Compound; Space group; Functional; Calculated smallest direct gap [eV]
Pb2CdSeTe2; C2/m; HISS; 1.312